DFT results

When Y2SnGe in P21/m is calculated with r²SCAN, the Drude plasma energy ħΩ_p is 3.52 eV, the rms Fermi velocity ⟨v_F²⟩^(1/2) is 5.20 ×10⁵ m/s, the resistivity–mean free path product (ρλ) is 21.3 ×10⁻¹⁶ Ω m², the minimum plasma frequency is 1.77 eV, the maximum Drude plasma frequency is 5.26 eV and the ρλ product along the best axis is 9.41 ×10⁻¹⁶ Ω m².
We ran r2SCAN+U+rVV10 on Cs3VBr7 in P4/mbm and found that its total magnetic moment per atom is 0.1 μB/atom.
We ran r²SCAN on Sc2TiRu5Si2 in P4/mbm and found that its 3p orbital population per Si atom (occupied states) is 2.7 and its barycentre of the filled part of the Si 3p band referenced to the Fermi energy is -4.21 eV.
When orthorhombic Cs₂RbMgI₅ in No. 71 is calculated with r2SCAN+rVV10 shifted to the HSE06 gap, the long-wavelength refractive index is 1.81, the electronic contribution to the dielectric constant is 3.27, the 589 nm refractive index is 1.86, the optical birefringence (λ → ∞) is 0.016, the birefringence value (Δn) at λ = 589 nm is 0.017 and the Abbe number is 24.
When monoclinic Na₃Ca₂WO₆ in No. 12 is calculated with r2SCAN+U, the density-of-states mass of conduction electrons is 5.5 mₑ, the effective density of states in the conduction band at 300 K is 3.2e+20 cm⁻³, the splitting between the lowest CB and the next like-spin CB is 0.08 eV, the hole effective mass m_h* is 36 mₑ, the m_dh* is 21 mₑ and the effective density of states for holes at T = 300 K is 2.5e+21 cm⁻³.
We ran r2SCAN+rVV10 on orthorhombic TlBi₃O₄Cl₂ in No. 38 and found that its hole effective mass along a is 1.2 mₑ, its hole effective mass along the b axis is 2.1 mₑ and its hole mass parallel to the c-axis is 15 mₑ.
We ran r²SCAN on tetragonal BaPdCuSn₂ in No. 129 and found that its unscreened Drude plasma energy is 4.77 eV, its minimum unscreened plasma energy over polarizations is 3.52 eV, its position of the lowest plasmon resonance is 11.50 eV, its −ε_1/ε_2 at 633 nm is 0.80, its solar energy absorption of an opaque layer is 38 % and its T_lum (film thickness 10 nm) is 45 %.
When tetragonal NiCuAs in No. 129 is calculated with r²SCAN, the closest Cu–As contact distance is 2.41 Å and the closest Ni–As contact distance is 2.41 Å.